Within HISS+SOC, BaAlInO4 (P6_3) (remark: doubtful: it includes the strain energy of another functional's geometry) is found to have a mixing energy relative to BaAl2O4 and BaIn2O4 in the P6322 structure of -4.808 meV per atom.